Crystal; Space group; Case; experiment; Functional; Remark; Result
CaF2; Fm-3m; -1% uniaxial strain along [111]; unstrained CaF2 (Fm-3m): a = 5.462 Å (X-ray powder diffraction standard), density 3.18 g/cm³ (natural); HSE06 hybrid DFT; -; "lattice parameter a 5.462 angstrom; density ρ 3.183 g/cm3; average nearest-neighbor distance ⟨d_NN⟩ 2.349 angstrom; minimum first-shell distance around Ca 2.349 angstrom; longest Ca bond length in the first coordination shell 2.370 angstrom; average lateral strain 0.329 %"
C1 Mo2 N4 Ta3; P3m1; -; -; HSE06 hybrid DFT; -; "single-crystal elastic constant C33 873.6 GPa; single-crystal elastic constant C44 229.1 GPa; polycrystalline Poisson's ratio ν (Hill average) 0.225; polycrystalline longitudinal sound velocity 7.461 km s⁻¹; transverse elastic wave velocity in the polycrystal 4.444 km s⁻¹; θ_D from the mean sound velocity 670.2 K"
Mg1 Ni2 O3; C2/m; -; -; r2SCAN meta-GGA; doubtful: two programs disagree under PBEsol; ΔE vs. Immm order -2.749 meV per atom
Ba5 O14 V5; P3̄m1; -; -; PET-OMat-S (machine-learned potential); -; average volume per atom 15.2 Å³ per atom
Au2 La1 Sb1 Zn1; P4/nmm; -; -; MACE-MPA-0 (machine-learned potential); without LO-TO splitting; highest optical phonon frequency at Γ 188 1/cm
ordered In₀.₂₅Ga₀.₇₅P; P3m1; under biaxial strain of -3% in the (101̄0) plane, other dimensions fixed; -; rev-vdW-DF2; -; calculated energy gap 0.68 eV
Ni3 O8 Ru1 Sr1; R3̄m; -; -; r2SCAN meta-GGA; -; heat of formation -1.41 eV/atom
Al2 Ir1 Mn2 Pt1 Ru2; P4̄m2; -; -; HSEsol; -; "D(E) averaged from about 0.2 eV below to about 0.2 eV above E_F 0.498 states/eV per atom; degree of spin polarisation around E_F 69.92 %; largest on-site spin moment 3.943 μB"
K4 Ni1 Pd1 S4; C2/m; under biaxial strain of -3.6% in the (001) plane, other dimensions fixed; -; MACE-MPA-0+D3(BJ) (machine-learned potential); -; "energy relative to the unstrained structure 15.83 meV per atom; half-trace of the in-plane stress tensor (compression negative) -3.337 GPa"
Nb2 Ti3 V4; P3̄m1; -1% equibiaxial strain in (0001); -; r2SCAN+SOC; -; "D(E) averaged from about 0.2 eV below to about 0.2 eV above E_F 1.245 states/eV per atom; energy relative to the unstrained structure 1.467 meV per atom; half-trace of the in-plane stress tensor (compression negative) -1.544 GPa"
BaNiCu2; R3m; -1% biaxial strain in the (0001) plane; -; MACE-MPA-0 (machine-learned potential); -; average volume per atom 21.4 Å³ per atom
GeF4; I-43m; at 2 GPa; -; HSE06+D3(BJ); -; calculated energy gap 7.88 eV
KHg2PSe4; I222; -; -; DFT (PBEsol); -; heat of formation -0.33 eV/atom
Al4 As1 Bi5 Ga2; P3m1; -2% equibiaxial strain in (112̄0); -; r2SCAN meta-GGA; -; "energy relative to the unstrained structure 7.317 meV per atom; half-trace of the in-plane stress tensor (compression negative) -2.000 GPa"
F6 In1 V1; Fm3̄m; -; -; DFT (PBEsol); doubtful: the average over energy may be far from the value at the Fermi level itself, and can even change the other way; D(E) averaged from about 0.2 eV below to about 0.2 eV above E_F 1.005 states/eV per atom
TiNi; P4/nmm; -; -; HSE06 hybrid DFT; -; "D(E) averaged from about 0.2 eV below to about 0.2 eV above E_F 0.802 states/eV per atom; mean Fermi speed 2.878 10⁵ m/s"
C₈H₁₀P₂; P2₁/c; under 1 GPa; -; DFT-LDA; -; calculated minimum direct band gap 3.214 eV
Ag3 Cu1 Zn1; Cm; lattice fixed to that of ZnAuAg₃; -; HSE06 hybrid DFT; -; D(E) averaged from about 0.4 eV below to about 0.4 eV above E_F 0.237 states/eV per atom
ScPd2Ga4; R-3m; -; -; HSE06 hybrid DFT; -; average volume per atom 16.8 Å³ per atom
stannite copper cadmium tin selenide; I4̄2m; -3% strain along [100], no Poisson relaxation; -; vdW-DF; -; "energy relative to the unstrained structure 4.424 meV per atom; stress along the uniaxial loading direction (positive for tension) -1.721 GPa"
Mg1 Pd6 Re1; I4mm; -; -; PBEsol+DMFT; -; "long-time d-shell moment in the paramagnet (maximum over sites) 0.022 μB; maximum instantaneous local moment of a d shell 0.779 μB; mass enhancement m*/m 1.023"
hexagonal-diamond germanium; -; +3% equibiaxial strain in (112̄0); -; DFT (PBEsol); -; "energy relative to the unstrained structure 18.91 meV per atom; half-trace of the in-plane stress tensor (compression negative) 4.322 GPa"
Fe1 S3 U1; Cmcm; +1.6% uniaxial deformation along [001]; -; r2SCAN meta-GGA; doubtful: it relaxed to a cell whose proportions differ from the given one's by over 8%; magnetic moment 1.20 μB per atom
epsilon-molybdenum trioxide; -; sheared by +3% between the [100] and [010] axes; unstrained MoO3 (Pnma): optical gap 3.05 eV (approximate); r2SCAN meta-GGA; -; calculated energy gap 2.24 eV